When ZrCs2O3 [No. 63] is calculated with an optimally tuned hybrid (PBE-based), the optimally tuned short-range exact-exchange fraction is 23.7 % and the ⟨r²⟩ − ⟨r⟩² of the Wannier function used for tuning is 1.58 Å².